Calculated properties

When Ga3AlCa2Te8 (Pm) is calculated with HSE, the theoretical band gap is 1.2 eV. When Mn2Fe2Ni (I4mm) (+1% uniaxial strain along [001]) is calculated with HSE, the theoretical band gap is 0.0 eV.